Calculated properties

According to r²SCAN+rVV10, one He atom in amorphous Na2Si2O5 (at one cell's lowest site, centred 2.71 Å from the nearest atom of the undisturbed glass, closest contact He to Na 2.72 Å, at rest) (remark: a learned potential made the glass) has a Bader charge on He of -0.02 e, a largest single-atom displacement of the glass network of 0.01 Å and a distortion energy of the glass matrix of 0.00 eV.
At the DD-r²SCAN level, O-site Te in corundum (alumina) (spin state with total moment 0 μB for defect charge 0 and 1 μB for defect charge -1) (remark: one charge is never the lowest (negative U); such values missed their lab check) shows a relaxation energy in charge state 0, from the equilibrium geometry of charge state -1 of 2.76 eV.
At the HISS level, interstitial oxygen near the interface between amorphous HfO₂ and the underlying amorphous In₃GaZn₂O₈ (0.5 Å into the amorphous In3GaZn2O8 from interface 2, bonded to 1 Hf + 1 O + 2 Zn at charge 0, bonded to 2 Hf + 1 Zn at charge -2, Fermi level at the VBM of amorphous In3GaZn2O8, against O2 molecules) (remark: one site in one model; includes a wider rearrangement of the stack; the defect moves or rebonds away from this site; not checked against measurements) shows a ΔHf (q = -1) of 3.55 eV and a ΔHf (q = -2) of 5.04 eV.
According to RPBE+D4, Ag_Cu at the θ-CuAl₂(001) (Al-terminated)/bilayer-graphene coincidence interface (solute density one per 1.08 nm², 3:20 coincidence cell, 15° rotation, graphene strained by 3.5% and -0.4%) (remark: the same calculation in r2SCAN missed its lab check; an idealized interface, with no sites tried inside the graphene; its dispersion energy is unsure; its electronic state is unsure) has a Rice-Wang change in work of separation per solute atom, solute on the CuAl₂ fracture surface (negative if embrittling) of 0.11 eV.
At the r²SCAN+rVV10//rev-vdW-DF2 level, the Al(CH₃)₂* + CuCl* → Al(CH₃)₂Cl* + Cu* reaction on the θ phase of CuAl₂, (101) surface, Al/Cu-terminated (remark: the same calculation in rev-vdW-DF2 missed its lab check; the saddle is only one stage's, and another may be higher; DFT didn't follow the whole path; the top lies below the separated reactants or products) shows a ΔE‡ from the separately adsorbed reactants of -0.03 eV.
According to r2SCAN meta-GGA, an In atom (bonded to 5 O; 3.90 Å from the defect) at an O vacancy (charge +2; the missing O was bonded to 1 In and 3 Ga; nearest metals Ga at 1.8 Å, Ga at 2.3 Å, In at 2.8 Å, Ga at 3.2 Å and Ga at 3.5 Å) in amorphous ternary oxide containing indium and gallium in a mole ratio of 1 to 2 (remark: not checked against measurements; a learned potential made the glass; without the cell's charged background, about 0.2 eV higher per unit of positive charge; with the core hole its sign may differ) has an initial-state indium 1s core-electron binding energy minus its mean value in the film without defects of 0.25 eV and an initial-state In 1s core-level binding energy shift relative to the same atom in the defect-free structure of -0.14 eV.
At the G0W0@ωB97X-D3(BJ)//ωB97X-D3(BJ) level, gaseous Ru(CO)3(tBu-dad) (name: tricarbonyl(1,4-di-tert-butyl-1,4-diazabutadiene)ruthenium) (remark: not checked against measurements) shows a vertical ionization energy from occupied level 7 (counted from the HOMO, degenerate levels as one) of 11.8 eV, a vertical ionization energy from occupied level 8 (counted from the HOMO, degenerate levels as one) of 12.2 eV, a vertical ionization energy from occupied level 9 (counted from the HOMO, degenerate levels as one) of 12.8 eV, a vertical ionization energy from occupied level 10 (counted from the HOMO, degenerate levels as one) of 13.2 eV, a vertical ionization energy from occupied level 11 (counted from the HOMO, degenerate levels as one) of 13.2 eV and a vertical ionization energy from occupied level 12 (counted from the HOMO, degenerate levels as one) of 13.6 eV.
According to harmonic transition-state theory on RPBE//rev-vdW-DF2, the reaction RuOF4* → RuF4* + O* on Ru(0001) precovered with 11.8 F per nm² (1.02 nm² cell) (remark: may be too fast, as any rise to the separated fragments isn't counted) has a log10 of the reactive sticking coefficient at 300 °C, neglecting site blocking by the layer of -38.0.